Simulation summary

Q: What does LAK on r2SCAN geometries give for an O atom (bonded to 3 In; 2.94 Å from the defect) at an O vacancy (charge +2; the missing O was bonded to 1 In, 1 Ga and 1 Zn; nearest metals Zn at 2.0 Å, In at 2.3 Å, Ga at 2.5 Å, Zn at 3.1 Å and In at 3.3 Å) in amorphous InGaZnO4 quenched at 270 K/ps (remark: such values missed their lab check; a learned potential made the glass)?
A: The ¹⁷O quadrupolar coupling constant C_Q is 4.78 MHz.

Q: What does HSE06 on r2SCAN geometries give for an O atom (bonded to 2 In, 1 Ga and 1 Zn; 3.59 Å from the defect) at an O vacancy holding one H (charge +1; as H on metal; the missing O was bonded to 2 In, 1 Ga and 1 Zn; nearest metals In at 2.0 Å, In at 2.2 Å, Zn at 2.5 Å, Ga at 2.8 Å and Zn at 3.6 Å) in amorphous InGaZnO_x (In/Ga/Zn molar ratio 5/1/3) (remark: such values missed their lab check; a learned potential made the glass; the structure isn't a minimum in HSE06)?
A: The ¹⁷O quadrupolar coupling constant C_Q is 2.56 MHz.